Calculated properties

Compound; System; Functional; Remark; Result
clean (-111)-oriented slab of monoclinic HfO₂; ligand transfer O* + COCl2 → O-COCl* + Cl*, which hands Cl to a top Hf atom (originally bonded to 6 O), lateral cell area of 1.31 nm²; r2SCAN+rVV10; -; "ZPE contribution to the adsorption energy of the unreacted adsorbed state 0.03 eV; zero-point contribution to the reaction energy, referenced to the separated reactants and taken to the product 0.08 eV"
reaction Ta(N(CH3)2)2* → Ta(N(CH3)2)* + N(CH3)2* on Al-terminated Al3Ta(110) precovered with 17.2 Al per nm²; simulation cell of 1.4 nm² in the surface plane; rev-vdW-DF2; "this method missed its lab check on clean surfaces' barriers; a lower path, on which other bonds change too, may exist"; E_a from the adsorbed reactant 0.90 eV
reaction Ir(MeCp)(cod)(g) + 51/10 N2H4(g) → Ir(s) + 51/5 HCN(g) + 7 H2(g) + 19/5 CH4(g); cod: 1,5-cyclooctadiene; CCSD(T) with measured sublimation enthalpies; -; 298 K reaction enthalpy 4.10 eV
hydroxylated α-Al₂O₃(0001) surface with 15.3 bridging OH groups per nm²; band of the Al-O stretch of OH bonded to two Al and Ru (one mode per cell) at the reacting site after the step O-H* + RuCp2 → O-Ru(C5H5)* + CpH, lateral cell size 1.4 nm²; GGA-PBEsol; "not checked against measurements; the product may have lower forms; less sure, as it couples to atoms that were held; rough, from few k-points"; per-cell infrared absorption intensity summed over x and y in the surface plane 180 km/mol
Ge(100)-(2×1), with one SH and one H on each dimer, and every SH on the same side of the row; adsorbed product of the step S-H* + ZnEt2 → S-ZnEt* + C2H6, coverage 0.78 per nm²; r2SCAN on r2SCAN+rVV10 geometries; the product may have lower forms; E_vac(with adsorbate) − E_vac(without adsorbate) -0.18 eV
gaseous WOCl4(OH2); name: aquatetrachlorooxotungsten; G0W0@ωB97X-D3(BJ)//ωB97X-D3(BJ); not checked against measurements; "binding energy of occupied level 19 counted down from the HOMO, degenerate levels counted once 29.5 eV; binding energy of occupied level 20 counted down from the HOMO, degenerate levels counted once 34.3 eV"
amorphous In-Ga-Zn oxide (In:Ga:Zn = 10:1:1); "In atom (bonded to 6 O; 3.88 Å from the defect) at interstitial H (charge -1; as H on metal; nearest metals In at 1.7 Å, In at 2.0 Å, In at 3.1 Å, In at 3.5 Å and Ga at 3.7 Å)"; r²SCAN; "such values missed their lab check, which had only other elements; a learned potential made the glass; usually not the lowest form at this charge"; "¹¹⁵In quadrupole coupling C_Q (eQV_zz/h) 178 MHz; quadrupolar asymmetry parameter η_Q 0.62"
N DB with three Ga back bonds near the Al₂SiO₅/(0001) GaN interface; 1.1 Å into the GaN from interface 2, the N face, (000-1), of GaN against Al2SiO5, total charge +1, reaction: among the atoms of N-H + H on an anion, a step that breaks N-H and O-H and forms N-H and O-H; HISS + transition-state theory with a kT/h prefactor; "one path at one site in one model; a more direct path may be much lower; more than one step, with one saddle converged; the reactants have a lower arrangement; not checked against measurements"; "base-10 logarithm of the zero-point-corrected forward rate in s⁻¹ at 125 °C -9.9; base-10 logarithm of the zero-point-corrected forward rate in s⁻¹ at 400 °C -0.3"